Formula; Case; Functional; Remark; ETS − E(site⁰) − E(H2O, gas) [eV]
oxygen vacancy near the a-SiO2/a-InGaZnO4 interface (model 2); 1.8 Å into the amorphous SiO2 from interface 1, total charge 0, reaction: Si-Si + H2O → Si-OH + H-Si; RPBE; "one path at one site in one model; the bonds that change differ from those named; may include a change elsewhere in the stack; more than one step, with one saddle converged; not checked against measurements"; 0.77
an O vacancy near the interface of SiO2 on the polar faces of 4H-SiC; 0.9 Å into the amorphous SiO2 from interface 1, the Si face, (0001), of 4H-SiC against SiO2, total charge 0, reaction: Si-Si + H2O → Si-OH + H-Si; RPBE; "one path at one site in one model; the bonds that change differ from those named; an end point may not be fully relaxed; more than one step, with one saddle converged; not checked against measurements"; 2.69
V_O near the Si4O5N2/Si(001) interface; 1.9 Å into the amorphous Si4O5N2 from interface 1, total charge 0, reaction: among the atoms of Si-Si + H2O, a step that breaks Si-Si and O-H and forms Si-H and Si-H; HSE06; "one path at one site in one model; a more direct path may be much lower; not checked against measurements"; 1.79